| Formula | System | Functional | Remark | Result |
|---|---|---|---|---|
| amorphous indium zinc oxide with an atomic In:Zn ratio of 1:5 | Zn atom (bonded to 4 O and 1 H; to 4 O without the defect; 1.87 Å from the defect) at interstitial H (charge -1; as H on metal; nearest metals Zn at 1.6 Å, Zn at 1.9 Å, Zn at 2.1 Å, Zn at 3.0 Å and Zn at 3.1 Å) | LAK on r2SCAN geometries | such values missed their lab check; a learned potential made the glass; usually not the lowest form at this charge; the sign means little, as η is near 1 | ⁶⁷Zn NMR quadrupolar coupling parameter C_Q 15.9 MHz |
| amorphous indium gallium zinc oxide with an atomic ratio of In:Ga:Zn = 2:3:1 | Zn atom (bonded to 4 O; 2.24 Å from the defect) at an O vacancy (charge +2; the missing O was bonded to 1 In, 2 Ga and 1 Zn; nearest metals Zn at 2.2 Å, Ga at 2.3 Å, Ga at 2.3 Å, In at 2.5 Å and Ga at 3.3 Å) | DFT-r2SCAN | such values missed their lab check; a learned potential made the glass; includes a lasting rearrangement of the glass | ⁶⁷Zn NMR quadrupolar coupling parameter C_Q 25.0 MHz; η$_Q$ 0.39 |